rutile GeO2 (P42/mnm) with a 4.17% Nb fraction on the Ge sublattice (1.5×10²¹ cm⁻³) (periodic array of neutral dopants, at the undoped r2SCAN lattice, no spin-orbit coupling) was studied in HSE06 on r2SCAN geometries (remark: not checked against measurements), where its lowest min.-spin Nb d-level centroid in the CB, E − E_VBM equals 5.61 eV, its lowest minority-spin conduction-band Nb d level, bottom relative to E_VBM equals 5.49 eV, its upper band edge of the lowest minority-channel Nb d state in the conduction band relative to the VBM equals 5.67 eV, its filling of the lowest minority-spin Nb d level in the conduction band equals 0.0 % and its Nb contribution to the lowest Nb d level in the conduction band, minority-spin channel equals 66 %.